Calculated properties

Calculations on a Bi substitutional on P (Bi_P) in zinc blende BP in F-43m with DD-RSH-CAM (remark: this charge state isn't settled) yield a Bi–B nearest-neighbour bond length for charge +1 of 2.19 Å, a distance of the Bi atom from the lattice site, charge +1 of 0.03 Å, a Bi–B nearest-neighbour bond length for charge 0 of 2.18 Å and a distance of the Bi atom from the lattice site, charge 0 of 0.02 Å.